We ran r²SCAN on tetragonal BaMg4Ag2 (P4_2/mnm) and found that its DOS at the Fermi level is 0.51 per eV per atom.

When tetragonal IrPt2 (I4/mmm) is calculated with r²SCAN, the DOS at the Fermi level is 1.74 per eV per atom.

When cubic Gd4PdGa12 (Im-3m) is calculated with r²SCAN, the DOS at the Fermi level is 0.19 per eV per atom.

When LaCuZnAl2 (Imm2) is calculated with r²SCAN, the DOS at the Fermi level is 0.44 per eV per atom.

When orthorhombic TiNb5Co6 (Immm) is calculated with r²SCAN, the DOS at the Fermi level is 0.47 per eV per atom.

We ran r²SCAN on tetragonal CeRhIrGe2 (P4/nmm) and found that its DOS at the Fermi level is 0.66 per eV per atom.

When NbSi (P212121) is calculated with r²SCAN, the DOS at the Fermi level is 0.36 per eV per atom.

When tetragonal Ta2Mo (P4/mmm) is calculated with r²SCAN, the DOS at the Fermi level is 0.86 per eV per atom.

We ran r²SCAN on orthorhombic Ca2MgIr2 (Immm) and found that its DOS at the Fermi level is 0.51 per eV per atom.

We ran r²SCAN on orthorhombic ScZrCu2 (Cmcm) and found that its DOS at the Fermi level is 0.61 per eV per atom.

We ran r2SCAN+rVV10 on BaCuAgSb2 (I-4m2) and found that its DOS at the Fermi level is 0.31 per eV per atom.

When orthorhombic MoCoB3 (Cmcm) is calculated with r²SCAN, the DOS at the Fermi level is 0.33 per eV per atom.